DFT results

Q: What does r2SCAN give for Sc4As3N (Pm-3m, no. 221)?
A: The E_form is -1.40 eV/atom.

Q: What does RPA@r2SCAN give for VTaCS2 (P3m1, no. 156)?
A: The E_form is -0.97 eV/atom.

Task: estimate the HSE06 result for La3Cu2Sn4 (C2/m, no. 12).
Answer: mean atomic volume 26.6 Å³ per atom

Task: estimate the r2SCAN result for Ag4Al3 (I4mm, no. 107).
Answer: mean atomic volume 16.6 Å³ per atom

Q: What does PBEsol give for SrHg2Ga2 (P4/nmm)?
A: The E_form is -0.40 eV/atom.

Task: estimate the PBEsol result for BaSr2Zn4 (Immm, no. 71).
Answer: lowest Γ-point phonon frequency excluding acoustic modes (imaginary reported as negative) 55.98 1/cm

Q: What does PET-OMat-S (machine-learned potential) give for Na2LiNiH6 (Fm-3m, no. 225)?
A: The lowest Γ-point phonon frequency excluding acoustic modes (imaginary reported as negative) is 177.9 1/cm.

Q: What does HSE06 give for InAlTe2 (I-42d)?
A: The E_form is -0.40 eV/atom.